Simulation summary

| formula | space group | system | theory | remark | result |
|---|---|---|---|---|---|
| Ga2Al4P3As3 | P3m1, No. 156 | - | HSE12s | - | theoretical maximum gap around the Fermi energy 1.945 eV; theoretical E_gap (HOMO-LUMO) 1.945 eV |
| Ca4Bi2Sb | I-42d, No. 122 | In_Bi, 1 in every 8 substituted | DFT (LDA) | doubtful: it includes the strain energy of another functional's geometry | ΔE_sub 0.92 eV |
| Fe3O4 | I41/amd | As substituting for O, 1 in 16 | DFT-r2SCAN | - | DOS near EF (about ±0.4 eV) 0.470 states/eV per atom; spin polarization near EF -79.46 %; total magnetic moment per cell 51.43 μ_B; largest single-site spin moment (m_max) 3.926 μ_B |
| HfCoSi | Pnma, No. 62 | (001) slab, slab thickness = 7.0 Å | SevenNet-0 (machine-learned potential) | - | surface formation energy 2.30 J m-2 |
| InGeTe3 | P-31m, No. 162 | two-dimensional (2D) nanosheet, 4 monolayers | rVV10 | - | ionization potential 5.30 eV |
| Ba4MnTaO8 | Cmmm | neutral Ba vacancy (site 1 of 2), 28-atom cell | DFT-r2SCAN | - | total magnetic moment per cell 6 μ_B; largest single-site spin moment (m_max) 2.786 μ_B |
| Ba3SrNb2O9 | P-3m1 | Zr substituting for Nb, 1 in 4 | DFT (LDA) | - | theoretical maximum gap around the Fermi energy 2.713 eV; theoretical E_gap (HOMO-LUMO) 0.000 eV |
| Zr2TiC2 | C2/m | (010) surface, 9.3 Å film | HSE12s | - | DOS near EF (about ±0.2 eV) 0.289 states/eV per atom |
| K3WO3F3 | R3, No. 146 | Cl_O, 1 in every 9 substituted | DFT-HSE06 | doubtful: the result may have an error that comes from the set-up or the analysis | largest single-site spin moment (m_max) 0.425 μ_B |
| Sc3RhGa2 | P4/mmm | - | PBEsol+DMFT | - | largest lasting magnetic moment of any d shell in the paramagnetic regime 0.061 μ_B; maximum equal-time d-shell moment 1.215 μ_B; mass enhancement m*/m 1.035 |
| ordered GaP0.6Sb0.4 | Imm2, No. 44 | Ge_P (site 1 of 2), 1 in every 9 substituted | DFT-HSE06 | - | theoretical maximum gap around the Fermi energy 0.761 eV; theoretical E_gap (HOMO-LUMO) 0.000 eV |
| Zr2TiS6 | P-3m1, No. 164 | V_S^{×} (site 2 of 3), 36-atom simulation cell | r2SCAN+D3(BJ) | doubtful: the moment doesn't fit the electron count, so bands are partly filled on this k-mesh | total magnetic moment per cell 1.778 μ_B; largest single-site spin moment (m_max) 0.196 μ_B |
| Sr2Zn5Sn3 | Cmm2, No. 35 | Ba_Sr (next to 4 Sn and 12 Zn), 1 in every 6 substituted | BEEF-vdW | doubtful: it includes the strain energy of another functional's geometry | ΔE_sub -0.18 eV |
| LaY2ScIn4 | R-3m, No. 166 | - | DFT-PBEsol | - | lowest optical phonon frequency at Γ (imaginary shown as negative) 56.93 cm-1 |
| Pd2Se3 | Cmcm, No. 63 | two-dimensional (2D) nanosheet, 3 monolayers | HSEsol | - | theoretical smallest valence-to-conduction band gap at the same k-point 1.159 eV |
| Mg3Cd3S5Se | Pm, No. 6 | Cd_Mg^{×} (site 2 of 3), 24-site supercell, all Δμ = 0 relative to the elemental phases | PBEsol+D3(BJ) | doubtful: it includes the strain energy of another functional's geometry | defect formation enthalpy ΔHf 1.60 eV |